## ZnAl$_{2}$O$_{4}$ [No. 141], In at the Zn position, substituted fraction x = 1/4
PW91 results
remark: doubtful: it includes the strain energy of another functional's geometry
substitution energy E$_{sub}$: 2.87 eV

## ZrVC$_{2}$ [No. 166], Ta at the vanadium position, substituted fraction x = 1/7
DFT (PBEsol) results
electronic density of states near the Fermi level (within about 0.4 eV): 0.402 states/eV per atom

## Na$_{2}$Cu$_{2}$TeO$_{6}$ [No. 12], Ta at the Te position, substituted fraction x = 1/4
DFT (PBEsol) results
unit-cell edge length a: 5.794 Å
length of lattice vector b: 8.611 Å
unit-cell parameter c: 6.009 Å
mean distance between the dopant and its 6 nearest neighbours: 2.005 Å
relative variation of the volume per atom: -0.131 %

## orthorhombic GeSe, isolated sheet, 1 monolayer
rev-vdW-DF2 results
remark: doubtful
energy of cleavage: 0.46 J m⁻²

## Fe, (001) thin film, around 13 Å in thickness
DFT (PBEsol) results
unit-cell edge length a: 2.794 Å
average nearest-neighbor distance: 2.416 Å
thickness excluding van der Waals radii: 11.24 Å

## RbMo3Te3 (0001) [P63/m], slab thickness = 4.6 Å
DFT (PBE) results
valence band maximum below the vacuum level: 4.47 eV

## VNbO$_{4}$ [No. 65]
DFT (PBEsol) results
unit-cell edge length a: 6.571 Å
length of lattice vector b: 6.662 Å
unit-cell parameter c: 2.962 Å
ρ$_{calc}$: 5.323 g cm⁻³
average nearest-neighbor distance: 1.979 Å
V–neighbour distance averaged over the 6 closest atoms: 1.976 Å

## SbGaSe2Te [C2/m], sheet, 1 layer
DFT-LDA results
remark: doubtful: it includes the strain energy of another functional's geometry
E$_{f}$: -0.17 eV per atom